First-principles data

| Crystal | Space group | System | Theory | Remark | Result |
|---|---|---|---|---|---|
| VGe2 | P6222 | - | OFR2 | - | DOS within ~0.4 eV of E$_{F}$ 0.516 states/eV per atom |
| ScNbB$_{3}$ | Cmcm | neutral niobium vacancy, 50-atom supercell | hybrid DFT (HSE06) | - | DOS within ~0.4 eV of E$_{F}$ 0.236 states/eV per atom |
| Ir$_{3}$Si | I4/mcm | - | vdW-DF-cx | - | DOS within ~0.4 eV of E$_{F}$ 0.607 states/eV per atom |
| Ti$_{2}$TaNbC$_{4}$ | I4/mmm | - | r2SCAN+rVV10+SOC | - | DOS within ~0.4 eV of E$_{F}$ 0.283 states/eV per atom |
| Ta$_{2}$NbSi$_{2}$ | P4/mbm | substitutional scandium impurity at the niobium site, 1 of 6 replaced | TPSS | - | DOS within ~0.4 eV of E$_{F}$ 0.513 states/eV per atom |
| W$_{2}$MoAl$_{3}$N$_{6}$ | P3m1 | - | hybrid DFT (HSE06) | - | DOS within ~0.4 eV of E$_{F}$ 0.186 states/eV per atom; degree of spin polarisation around E$_{F}$ -26.92 %; maximum spin magnetic moment on a single atom 0.384 μ_B |
| Rh$_{3}$CoNi$_{12}$ | P4/mmm | - | r2SCAN+rVV10 | - | DOS within ~0.4 eV of E$_{F}$ 1.098 states/eV per atom; degree of spin polarisation around E$_{F}$ -67.32 %; maximum spin magnetic moment on a single atom 2.060 μ_B |
| CaPt7Sb2P2 | I4/mmm | neutral P vacancy, 24-atom cell | DFT (r2SCAN) | doubtful: the average over energy may be far from the value at the Fermi level itself, and can even change the other way | DOS within ~0.4 eV of E$_{F}$ 0.328 states/eV per atom |